Computed values

Bi2FeAlO6 [R3] | HSE | computed largest gap near E_F 3.076 eV | computed energy gap between occupied and unoccupied states 3.076 eV | largest local magnetic moment (spin contribution) 4.193 μ_B
rhombohedral PbSnSTe [R3m] | optB88-vdW | computed largest gap near E_F 0.532 eV | computed energy gap between occupied and unoccupied states 0.532 eV
W4S3Se5 [P3m1], Cl substituting for Se (site 1 of 5), 6.67% Cl | DFT-LDA | computed largest gap near E_F 0.222 eV | computed energy gap between occupied and unoccupied states 0.000 eV
rhombohedral ordered Mg₀.₅Zn₀.₅Se [R3̄m], V_Mg× defect, supercell of 28 atoms | GGA-PBE | computed largest gap near E_F 0.743 eV | computed energy gap between occupied and unoccupied states 0.000 eV